DFT results

formula; symmetry; system; method; remark; result
tetragonal CrFeIr₆; P4/mmm; (1+1) SL; DFT (LDA); doubtful; "MAE (positive for easy axis) 0.081 meV/atom; MAE per unit volume (positive for easy-axis anisotropy) 0.992 MJ/m³; orbital moment m_orb of the most strongly magnetic element 0.164 μB"
MoWFe2Pt4; P4/mmm; 1 + 1 superlattice; DFT-PBEsol; doubtful: the k-mesh, or the interpolation on it, may be too coarse; "MAE (positive for easy axis) 0.273 meV/atom; MAE per unit volume (positive for easy-axis anisotropy) 3.076 MJ/m³"
Pt4CoNi; P4/nmm; 2 + 2 superlattice; DFT-PBEsol; doubtful; "MAE (positive for easy axis) -0.138 meV/atom; MAE per unit volume (positive for easy-axis anisotropy) -1.622 MJ/m³"
tetragonal FeIr₂Co; P4/mmm; -; DFT-PBEsol; doubtful; "MAE (positive for easy axis) -0.652 meV/atom; MAE per unit volume (positive for easy-axis anisotropy) -8.474 MJ/m³"
tetragonal MnRhZn₂; P4/mmm; -; DFT-PBEsol; doubtful; "MAE (positive for easy axis) 0.040 meV/atom; MAE per unit volume (positive for easy-axis anisotropy) 0.485 MJ/m³"
orthorhombic MnFeIr₄Co₂; Pmmm; (1+1) SL; DFT (LDA); doubtful; "MAE (positive for easy axis) -0.579 meV/atom; MAE per unit volume (positive for easy-axis anisotropy) -7.495 MJ/m³"
tetragonal CrFePt₆; P4/mmm; (1+1) SL; DFT-PBEsol; doubtful; "MAE (positive for easy axis) 0.191 meV/atom; MAE per unit volume (positive for easy-axis anisotropy) 2.129 MJ/m³"
tetragonal MnCoPt₂; P4/mmm; -; DFT-PBEsol; "not the ground state; doubtful"; "MAE (positive for easy axis) 0.531 meV/atom; MAE per unit volume (positive for easy-axis anisotropy) 6.415 MJ/m³"